Calculated properties

[PET-OMAD-S (machine-learned potential)] Ba-Ag-Zn compound BaAgZn₂ in R3m, No. 160: compression modulus = 42 GPa